Calculated properties

| Formula | System | Method | Remark | Conduction band minimum below the vacuum level [eV] |
|---|---|---|---|---|
| SnSb2Te4 | 2D sheet | PBE | - | 4.33 |
| SnSSe | 2D sheet, under an in-plane biaxial strain of +1.6% | r2SCAN+rVV10 | doubtful | 5.42 |
| MoSe2 | sheet | LDA | - | 3.95 |
| tungsten(IV) oxide | 2D sheet | HSE06@PBE | - | 4.59 |
| boron nitride | 2D sheet | LDA | - | 1.49 |
| ordered Sn0.5Ge0.5O2 | 2D sheet, uniaxially strained by +1.6% along a shortest lattice vector, transverse dimensions unchanged | PBE | - | 5.76 |
| Zr3S5Te | 2D sheet | PBE | doubtful | 5.08 |
| bismuth(III) telluride | 2D sheet | HSE06 | - | 4.27 |